Compound; Space group; Functional; Cell volume per atom [Å³ per atom]
TiWO4; Pnc2; CHGNet 0.3.0 (machine-learned potential); 11.5